Simulation summary

1T-niobium disulphide (P-3m1, trigonal) by PBEsol+DMFT -> highest long-lived on-site d-electron moment in the paramagnetic (PM) phase 0.149 μB, largest instantaneous d-shell magnetic moment 1.675 μB, quasi-particle mass in units of the bare band mass 1.118
FeCu2Al4 (I4/mmm) by PBEsol+DMFT -> highest long-lived on-site d-electron moment in the paramagnetic (PM) phase 0.491 μB, largest instantaneous d-shell magnetic moment 1.655 μB, quasi-particle mass in units of the bare band mass 1.409
CdNiOS (P4/nmm) by PBEsol+DMFT -> highest long-lived on-site d-electron moment in the paramagnetic (PM) phase 1.703 μB, largest instantaneous d-shell magnetic moment 1.779 μB
trigonal TaNbCSe2 (P3m1, trigonal) by PBEsol+DMFT -> highest long-lived on-site d-electron moment in the paramagnetic (PM) phase 0.000 μB, largest instantaneous d-shell magnetic moment 1.672 μB, quasi-particle mass in units of the bare band mass 1.029
tetragonal PdPtNi2 (P4/mmm, tetragonal), at the lattice parameters of FePtNi2 by PBEsol+DMFT -> highest long-lived on-site d-electron moment in the paramagnetic (PM) phase 0.354 μB, largest instantaneous d-shell magnetic moment 1.048 μB, quasi-particle mass in units of the bare band mass 1.843
orthorhombic Ru2IrAg (Pmmm, orthorhombic) by PBEsol+DMFT -> highest long-lived on-site d-electron moment in the paramagnetic (PM) phase 0.207 μB, largest instantaneous d-shell magnetic moment 1.597 μB, quasi-particle mass in units of the bare band mass 1.215
orthorhombic Nb3RuCN2 (Imm2, orthorhombic) by PBEsol+DMFT -> highest long-lived on-site d-electron moment in the paramagnetic (PM) phase 0.092 μB, largest instantaneous d-shell magnetic moment 1.653 μB, quasi-particle mass in units of the bare band mass 1.127
orthorhombic Ta2PtPd (Amm2, orthorhombic) by PBEsol+DMFT -> highest long-lived on-site d-electron moment in the paramagnetic (PM) phase 0.000 μB, largest instantaneous d-shell magnetic moment 0.837 μB, quasi-particle mass in units of the bare band mass 1.005